First-principles data

Within HSE06, B2 IrAl is found to have a mean atomic volume of 13.3 Å³/atom.

Ti2TaMoC3 (P-1) (biaxially strained by +0.5% in the (010) plane) was studied in HSE06, where its mean atomic volume equals 11.7 Å³/atom.